Simulation summary

compound	symmetry	system	functional	remark	result
cubic Si	Fd$\bar{3}$m, #227	V on an interstitial site at the Shockley partial with a 90° angle between Burgers vector and dislocation line, Burgers vector 1/6⟨112⟩, line along ⟨110⟩, glide plane (111), core structure: glide set, with the single-period reconstruction, one defect per 15.4 Å of line	dielectric-dependent r2SCAN hybrid on r2SCAN geometries	the same calculation in r2SCAN missed its lab check; the clean core has a lower form, which was corrected for	binding energy to the dislocation (positive if they attract, charge +1) 0.22 eV
cubic GaAs	F$\bar{4}$3m, #216	Cr substituting for Ga at the As core of the Lomer edge dislocation, Burgers vector 1/2⟨110⟩, line along ⟨110⟩, glide plane (001), core structure: 5/7 ring, one defect per 16.0 Å of line	DFT (r2SCAN)	this method missed its lab check in Si; may be much too strong, as the cell's other dislocations add to the shear; the clean dislocation would itself be charged; includes the potential of a charged line, which depends on the cell; the crystal between the cell's cores is strongly sheared	binding energy to the dislocation (positive if they attract, charge -1) 1.18 eV